DFT results

gaseous SiHCl2I (name: dichloroiodosilane) was studied in binary-encounter-Bethe (BEB) theory on Hartree-Fock orbitals with an ωB97M-V threshold (remark: not checked against measurements), where its total ionisation cross section σ_ion for 100 eV electrons equals 13.2 Å², its total ionisation cross section σ_ion for 200 eV electrons equals 9.94 Å², its total ionisation cross section σ_ion for 500 eV electrons equals 5.57 Å² and its total ionisation cross section σ_ion for 1000 eV electrons equals 3.31 Å².